Simulation summary

At the r2SCAN+rVV10 level, a top Ga atom (originally bonded to 3 F and 2 O) carrying 1 Me2amd (the surface has 1 F fewer; Me2amd = N,N'-dimethylacetamidinate) on fluorinated β-Ga2O3(010) with 11.6 F/nm² (surface unit cell of 1.37 nm²) (remark: the surface is metastable, as it has a lower form) shows a Bader charge of the Ga atom of 2.05 e, a total Bader charge of the ligands of -0.36 e, an outward displacement of the Ga atom of 0.20 Å, a length of the Ga atom's shortest bond to the surface of 1.88 Å and a number of the Ga atom's remaining bonds to the surface of 5.
At the r2SCAN+rVV10 level, a top Ga atom (originally bonded to 5 F) carrying 3 CH3 (the surface has 3 F fewer) on amorphous GaF3 (surface unit cell of 1.39 nm²) (remark: a state may be metastable; one site of one small amorphous model) shows a Bader charge of the Ga atom of 1.42 e, a total Bader charge of the ligands of -0.92 e, an outward displacement of the Ga atom of 1.78 Å, a length of the Ga atom's shortest bond to the surface of 1.97 Å and a number of the Ga atom's remaining bonds to the surface of 1.